Computed values

Compound  Space group  Case  Theory  Result
trigonal Ba3NiSb2O9  No. 164  Hf-on-Sb substitution (HfSb), 1 in every 4 substituted  r²SCAN+rVV10  calculated widest gap near the Fermi level 1.181 eV; calculated gap between filled and empty levels 0.000 eV
ZrSi2  Cmcm  (100) surface, 5.5 Å film  PET-OMAD-S (machine-learned potential)  surface energy 2.0 J/m2
tetragonal RuCo2Ni2Si10  No. 139  -  r²SCAN  lattice constant a 3.786 Å; lattice constant c 27.42 Å
Mg8Ga  I4/mmm  (001) surface, 6.6 Å film  r²SCAN  calculated band gap 0.0 eV